Simulation summary

- zinc-blende cadmium(II) telluride (F-43m), substitutional Ti on the Cd site (TiCd): DD-RSH-CAM shortest Ti–Te separation, defect charge 0 2.82 Å, Ti dopant offset from the lattice site at q = 0 0.05 Å